Computed values

Bi4As2Se3 (P-3m1), Sn substituting for As, 1 in 8
functional: r2SCAN+D3(BJ)
lattice constant a: 4.171 Å
c-axis length: 16.65 Å
avg. dopant–NN distance (6 neighbors): 3.035 Å
relative change in volume per atom: -0.053 %

BiSnAu2 (P-6m2, No. 187)
functional: r2SCAN
lattice constant a: 4.491 Å
c-axis length: 5.616 Å

In3GaAl2As6 (Cm), Ge substituting for In (site 2 of 3), 1 in 9
functional: r2SCAN
lattice constant a: 13.80 Å
lattice parameter b: 4.149 Å
c-axis length: 11.78 Å
avg. dopant–NN distance (4 neighbors): 2.540 Å
relative change in volume per atom: -0.324 %

CuRhMg2Ba4 (P-6m2, No. 187), substitutional silver impurity at the copper site (Ag_Cu), 1/4 substitution
functional: r2SCAN
lattice constant a: 4.676 Å
c-axis length: 17.57 Å
avg. dopant–NN distance (3 neighbors): 2.794 Å
relative change in volume per atom: 0.756 %

Heusler Ni2MgSb, substitutional silver impurity at the nickel site (Ag_Ni), 1/16 substitution
functional: r2SCAN
lattice constant a: 6.159 Å
avg. dopant–NN distance (8 neighbors): 2.754 Å
relative change in volume per atom: 2.344 %

Ga2In4PAs5 (Pm, No. 6), substitutional germanium impurity at the gallium site (Ge_Ga) (site 1 of 2), x_Ge = 25%
functional: r2SCAN
lattice constant a: 7.279 Å
lattice parameter b: 4.228 Å
c-axis length: 10.28 Å
avg. dopant–NN distance (4 neighbors): 2.530 Å
relative change in volume per atom: 1.230 %

orthorhombic calcium metagermanate perovskite, substitutional chromium impurity at the germanium site (Cr_Ge), 1/8 substitution
functional: HSE06
lattice constant a: 5.288 Å
lattice parameter b: 7.437 Å
c-axis length: 5.255 Å
avg. dopant–NN distance (6 neighbors): 1.907 Å
relative change in volume per atom: 0.082 %

rock-salt lanthanum nitride
functional: PBEsol
lattice constant a: 5.251 Å
crystal density: 7.015 g/cm^3
⟨d_NN⟩: 2.626 Å
average nearest-neighbor distance around La (CN = 6): 2.626 Å
experiment: a = 5.295 Å (NaCl type), density = 6.73 g/cm³

Al3TiSc4 (P4/mmm, No. 123)
functional: r2SCAN
lattice constant a: 4.816 Å
c-axis length: 6.843 Å

FrLuS2 (R-3m)
functional: HSE06
lattice constant a: 4.037 Å
c-axis length: 24.46 Å
crystal density: 6.670 g/cm^3
⟨d_NN⟩: 2.932 Å
separation of the closest pair of atoms: 2.734 Å

GeBi2Te4 (R-3m, No. 166), substitutional indium impurity at the bismuth site (In_Bi), 1/8 substitution
functional: r2SCAN+rVV10
lattice constant a: 4.318 Å
c-axis length: 41.83 Å
avg. dopant–NN distance (6 neighbors): 3.041 Å
relative change in volume per atom: -1.107 %

CoMnO4 (C2/m, No. 12), substitutional chromium impurity at the manganese site (Cr_Mn), 1/6 substitution
functional: r2SCAN+D3(BJ)
lattice constant a: 10.13 Å
lattice parameter b: 2.833 Å
c-axis length: 4.873 Å
avg. dopant–NN distance (6 neighbors): 1.905 Å
relative change in volume per atom: -0.146 %

keithconnite (Pd20Te7), substitutional aluminum impurity at the palladium site (Al_Pd) (site 1 of 4), 1/20 substitution
functional: r2SCAN
lattice constant a: 12.04 Å
c-axis length: 11.28 Å
avg. dopant–NN distance (10 neighbors): 2.735 Å
relative change in volume per atom: 1.466 %

Sc5Si3 (P63/mcm, No. 193), substitutional bismuth impurity at the silicon site (Bi_Si), 1/12 substitution
functional: r2SCAN
lattice constant a: 7.945 Å
c-axis length: 5.855 Å
avg. dopant–NN distance (11 neighbors): 3.075 Å
relative change in volume per atom: 1.855 %

CuAl2-type In2Ag, substitutional aluminum impurity at the indium site (Al_In), x_Al = 6.25%
functional: r2SCAN
lattice constant a: 6.795 Å
c-axis length: 5.771 Å
avg. dopant–NN distance (15 neighbors): 3.323 Å
relative change in volume per atom: -1.292 %

1T-vanadium diselenide (P-3m1, No. 164)
functional: rVV10
lattice constant a: 3.416 Å
c-axis length: 6.178 Å
experiment: a = 3.36 Å (CdI2 type)

MgTiFe4 (F-43m), Zr substituting for Ti, 1 in 4
functional: r2SCAN
remark: doubtful
lattice constant a: 6.926 Å
avg. dopant–NN distance (16 neighbors): 2.928 Å
relative change in volume per atom: 1.653 %

Nb2VMo (Fm-3m)
functional: r2SCAN
lattice constant a: 6.375 Å
crystal density: 8.528 g/cm^3
⟨d_NN⟩: 2.761 Å
separation of the closest pair of atoms: 2.761 Å

MgSrSe2 (R-3m, No. 166), substitutional lutetium impurity at the strontium site (Lu_Sr), 1/7 substitution
functional: r2SCAN
lattice constant a: 4.119 Å
c-axis length: 20.24 Å
avg. dopant–NN distance (6 neighbors): 2.881 Å
relative change in volume per atom: -2.334 %

MoV5 (Cmmm, No. 65)
functional: r2SCAN
lattice constant a: 4.240 Å
lattice parameter b: 12.80 Å
c-axis length: 3.013 Å
crystal density: 7.123 g/cm^3
⟨d_NN⟩: 2.565 Å
average nearest-neighbor distance around V (CN = 8): 2.606 Å

Pt3Sn2S3Se7 (P3m1, No. 156), substitutional indium impurity at the tin site (In_Sn) (next to 6 Se), 1/6 substitution
functional: rVV10
lattice constant a: 3.813 Å
c-axis length: 26.88 Å
avg. dopant–NN distance (6 neighbors): 2.768 Å
relative change in volume per atom: -1.069 %

MoW2Ge3Si3 (Fmm2, No. 42), substitutional gallium impurity at the silicon site (Ga_Si) (next to 1 Ge, 4 Mo, 4 Si and 1 W), 1/12 substitution
functional: r2SCAN
lattice constant a: 4.619 Å
lattice parameter b: 4.618 Å
c-axis length: 24.11 Å
avg. dopant–NN distance (10 neighbors): 2.661 Å
relative change in volume per atom: 0.445 %

Sb2SSeTe, substitutional lead impurity at the antimony site (Pb_Sb) (site 4 of 6) in a sheet, 1/18 substitution
functional: r2SCAN
remark: doubtful: the cells may differ in a second way, such as a distortion that only some of them made, so their differences needn't come from the stated change
lattice constant a: 4.089 Å
lattice parameter b: 21.32 Å
thickness excluding van der Waals radii: 7.598 Å
avg. dopant–NN distance (6 neighbors): 3.169 Å
ΔA_atom/A_atom: 0.997 %

La2AuAl7 (C222)
functional: PBEsol
lattice constant a: 6.084 Å
lattice parameter b: 6.096 Å
c-axis length: 11.03 Å